Simulation summary

Within LDA, orthorhombic LaPd4Zn in Cmmm is found to have a density of states within about 0.2 eV of the Fermi energy of 0.383 states/eV per atom.
Within r2SCAN, Ta4Mo in R-3m is found to have a density of states within about 0.2 eV of the Fermi energy of 1.020 states/eV per atom.
Within r2SCAN, tetragonal Ag5Cu3 in I4mm (-3% strain along [100], no Poisson relaxation) is found to have a density of states within about 0.2 eV of the Fermi energy of 0.243 states/eV per atom, a total energy per atom referenced to zero strain of 6.972 meV/atom and a σ_uniaxial (tensile > 0) of -5.097 GPa.
Within vdW-DF, tetragonal MnPtCu2 in P4/mmm (P = 10 GPa) is found to have a density of states within about 0.2 eV of the Fermi energy of 0.342 states/eV per atom, an average band velocity magnitude at EF of 4.999 10⁵ m/s, a spin polarization near the Fermi level of -38.79 % and a highest spin magnetic moment among all atomic sites of 3.887 μB.
Within PBEsol, tetragonal LaFeCN in P4/nmm (P = 5 GPa) is found to have a density of states within about 0.2 eV of the Fermi energy of 0.396 states/eV per atom.
Within PBEsol, orthorhombic Fe4CoNi2 in Fmm2 (+3% isotropic strain within the (001) plane) is found to have a density of states within about 0.2 eV of the Fermi energy of 0.918 states/eV per atom, a spin polarization near the Fermi level of -35.84 %, a highest spin magnetic moment among all atomic sites of 2.679 μB, a total energy per atom referenced to zero strain of 19.47 meV/atom and a ⟨σ∥⟩ (tension positive) of 9.185 GPa.
Within HSE06, HfCo3B2 in P6/mmm is found to have a density of states within about 0.2 eV of the Fermi energy of 0.225 states/eV per atom.
Within LDA, cubic MnCo2Pb in Fm-3m (uniaxial strain ∥ [001]: +1.5%) is found to have a density of states within about 0.2 eV of the Fermi energy of 0.380 states/eV per atom, an average band velocity magnitude at EF of 5.025 10⁵ m/s, a spin polarization near the Fermi level of 62.86 % and a highest spin magnetic moment among all atomic sites of 3.066 μB.
rutile NiO2 was studied in rVV10+SOC, where its density of states within about 0.2 eV of the Fermi energy equals 0.863 states/eV per atom, its highest spin magnetic moment among all atomic sites equals 0.185 μB and its maximum absolute m_orb over all atomic sites equals 0.008 μB.
Within PBEsol, Pd2Pt2Si in Cmmm is found to have a density of states within about 0.2 eV of the Fermi energy of 0.508 states/eV per atom.
tetragonal GdMnRuGe2 in I-4m2 ((001) in-plane biaxial strain of +3%, no out-of-plane cell relaxation) was studied in r2SCAN, where its density of states within about 0.2 eV of the Fermi energy equals 0.295 states/eV per atom, its spin polarization near the Fermi level equals -35.76 % and its highest spin magnetic moment among all atomic sites equals 6.892 μB.
tetragonal Cr5Ir in P4/mmm (-1% isotropic strain within the (100) plane) was studied in GAM (remark: doubtful: the run may have ended in a false, metastable or unconverged electronic or spin state), where its density of states within about 0.2 eV of the Fermi energy equals 1.500 states/eV per atom, its spin polarization near the Fermi level equals 30.25 % and its highest spin magnetic moment among all atomic sites equals 1.994 μB.
Within r2SCAN, rhombohedral TiCuB in R-3m is found to have a density of states within about 0.2 eV of the Fermi energy of 0.500 states/eV per atom and a relative energy vs. the P-3m1 polymorph of 14.93 meV/atom.
tetragonal Bi2FeAlO6 in P4/mmm was studied in r2SCAN, where its density of states within about 0.2 eV of the Fermi energy equals 0.054 states/eV per atom, its spin polarization near the Fermi level equals 60.14 % and its highest spin magnetic moment among all atomic sites equals 4.129 μB.
PtZn8 in I4/mmm (-1% biaxial strain in the (001) plane) was studied in r2SCAN, where its density of states within about 0.2 eV of the Fermi energy equals 0.241 states/eV per atom and its ⟨σ∥⟩ (tension positive) equals -1.302 GPa.
cubic Co3Si in Fm-3m (cell parameters taken from Ru3Si) was studied in WC, where its density of states within about 0.2 eV of the Fermi energy equals 1.258 states/eV per atom, its average band velocity magnitude at EF equals 2.167 10⁵ m/s, its spin polarization near the Fermi level equals -65.23 % and its highest spin magnetic moment among all atomic sites equals 1.775 μB.